{"compound": "gas-phase SH⁺ formation via e⁻ + Sn(SH)₃ → Sn(SH)₂ + SH⁺ + 2e⁻", "method": "PBE0-D3(BJ)//ωB97X-D3(BJ)", "remark": "not checked against measurements", "thermodynamic threshold (T = 0 K) [eV]": 11.69}
{"compound": "gas-phase dissociative ionization e⁻ + TeEtCl → TeCl⁺ + C2H5 + 2 e⁻", "method": "r2SCAN-D4//ωB97X-D3(BJ)", "remark": "not checked against measurements", "thermodynamic threshold (T = 0 K) [eV]": 10.75}
{"compound": "the gas-phase dissociative electron attachment e⁻ + AlCl(SMe) → AlCl + SMe⁻", "method": "CCSD(T)//ωB97X-D3(BJ)", "remark": "not checked against measurements", "thermodynamic threshold (T = 0 K) [eV]": -0.05}
{"compound": "gas-phase DI channel e⁻ + OsI₂ → 2e⁻ + OsI⁺ + I", "method": "ωB97M-V//ωB97X-D3(BJ)", "remark": "not checked against measurements; includes a large, rough spin-orbit shift", "thermodynamic threshold (T = 0 K) [eV]": 11.15}
{"compound": "gas-phase dissociative electron attachment e⁻ + Se(iPr) → Se + iPr⁻", "method": "B2GP-PLYP-D3(BJ)//ωB97X-D3(BJ)", "remark": "not checked against measurements", "thermodynamic threshold (T = 0 K) [eV]": 2.85}
{"compound": "gas-phase dissociative electron attachment e⁻ + Sn(vinyl)2 → Sn(vinyl)⁻ + C2H3", "method": "ωB97M-V//ωB97X-D3(BJ)", "remark": "not checked against measurements", "thermodynamic threshold (T = 0 K) [eV]": 1.81}
{"compound": "gas-phase dissociative ionization e⁻ + BMe2Br → BMe2⁺ + Br + 2 e⁻", "method": "PBE0-D3(BJ)//ωB97X-D3(BJ)", "remark": "not checked against measurements", "thermodynamic threshold (T = 0 K) [eV]": 10.59}
{"compound": "gas-phase NH₂⁺ formation via e⁻ + BF₂(NH₂) → BF₂ + NH₂⁺ + 2e⁻", "method": "r2SCAN-D4//ωB97X-D3(BJ)", "remark": "not checked against measurements", "thermodynamic threshold (T = 0 K) [eV]": 16.61}
{"compound": "gas-phase ion-pair formation e⁻ + SiCl2(NMe2) → SiCl(NMe2)⁺ + Cl⁻ + e⁻", "method": "B2GP-PLYP-D3(BJ)//ωB97X-D3(BJ)", "remark": "not checked against measurements", "thermodynamic threshold (T = 0 K) [eV]": 7.63}
{"compound": "formation of the CO⁺/MnH(CO)₄⁻ ion pair in electron collisions with free MnH(CO)₅ molecules", "method": "B2GP-PLYP-D3(BJ)//ωB97X-D3(BJ)", "remark": "not checked against measurements", "thermodynamic threshold (T = 0 K) [eV]": 13.44}
{"compound": "gas-phase dissociative ionization e⁻ + AlMe2(OiPr) → AlMe(OiPr) + CH3⁺ + 2 e⁻", "method": "r2SCAN-D4//ωB97X-D3(BJ)", "remark": "not checked against measurements", "thermodynamic threshold (T = 0 K) [eV]": 13.40}
{"compound": "dissociative attachment process e + SiF₂BrI → Br⁻ + SiF₂I in the gas phase", "method": "r2SCAN-D4//ωB97X-D3(BJ)", "remark": "not checked against measurements", "thermodynamic threshold (T = 0 K) [eV]": 0.61}
{"compound": "gas-phase ion-pair formation e⁻ + IrCp(C2Me2)(CO) → IrCp(CO)⁻ + MeC≡CMe⁺ + e⁻", "system": "C2Me2: 2-butyne", "method": "r2SCAN-D4//ωB97X-D3(BJ)", "remark": "not checked against measurements", "thermodynamic threshold (T = 0 K) [eV]": 9.93}
{"compound": "the gas-phase dissociative electron attachment e⁻ + CF3CH2CH3 → CH3CH2CF2 + F⁻", "system": "parent molecule: 1,1,1-trifluoropropane", "method": "PBE0-D3(BJ)//ωB97X-D3(BJ)", "remark": "not checked against measurements", "thermodynamic threshold (T = 0 K) [eV]": 2.06}
{"compound": "gas-phase dissociative electron attachment e⁻ + HfCp(OMe)2 → HfCp(OMe)⁻ + OCH3", "method": "PBE0-D3(BJ)//ωB97X-D3(BJ)", "remark": "not checked against measurements", "thermodynamic threshold (T = 0 K) [eV]": 4.63}
{"compound": "gas-phase dissociative ionization e⁻ + GeH3(OMe) → GeH3 + OCH3⁺ (rearranged) + 2 e⁻", "method": "CCSD(T)//ωB97X-D3(BJ)", "remark": "not checked against measurements", "thermodynamic threshold (T = 0 K) [eV]": 10.92}
{"compound": "gas-phase dissociative ionization e⁻ + Ir(thd)(CO)2 → Ir(CO)2⁺ + thd + 2 e⁻", "system": "thd: 2,2,6,6-tetramethyl-3,5-heptanedionato", "method": "B2GP-PLYP-D3(BJ)//ωB97X-D3(BJ)", "remark": "not checked against measurements; a ground state's spin is unsure", "thermodynamic threshold (T = 0 K) [eV]": 13.44}
{"compound": "gas-phase dissociative electron attachment e⁻ + PhPO3H2 → Ph⁻ + PO(OH)2", "system": "parent molecule: phenylphosphonic acid", "method": "ωB97M-V//ωB97X-D3(BJ)", "remark": "not checked against measurements", "thermodynamic threshold (T = 0 K) [eV]": 3.28}
{"compound": "the gas-phase ion-pair formation e⁻ + TaCl3(OMe) → TaCl2(OMe)⁺ + Cl⁻ + e⁻", "method": "r2SCAN-D4//ωB97X-D3(BJ)", "remark": "not checked against measurements", "thermodynamic threshold (T = 0 K) [eV]": 7.61}
{"compound": "gas-phase dissociative ionization e⁻ + SiCpCl3 → SiCl3⁺ + Cp + 2 e⁻", "method": "ωB97M-V//ωB97X-D3(BJ)", "remark": "not checked against measurements", "thermodynamic threshold (T = 0 K) [eV]": 11.00}
{"compound": "gas-phase ion-pair formation e⁻ + SeCl(NHMe) → SeCl⁻ + NHMe⁺ (rearranged) + e⁻", "method": "B2GP-PLYP-D3(BJ)//ωB97X-D3(BJ)", "remark": "not checked against measurements", "thermodynamic threshold (T = 0 K) [eV]": 6.06}
{"compound": "gas-phase dissociative electron attachment e⁻ + AlMe2(StBu) → AlMe2 + StBu⁻", "method": "r2SCAN-D4//ωB97X-D3(BJ)", "remark": "not checked against measurements", "thermodynamic threshold (T = 0 K) [eV]": 1.87}
{"compound": "gas-phase DI channel e⁻ + TaF₂(OH) → 2e⁻ + TaF(OH)⁺ + F", "method": "r2SCAN-D4//ωB97X-D3(BJ)", "remark": "not checked against measurements", "thermodynamic threshold (T = 0 K) [eV]": 13.83}
{"compound": "gas-phase ion-pair formation e⁻ + InMe2(NH3) → InMe(NH3)⁺ + CH3⁻ + e⁻", "method": "B2GP-PLYP-D3(BJ)//ωB97X-D3(BJ)", "remark": "not checked against measurements", "thermodynamic threshold (T = 0 K) [eV]": 7.76}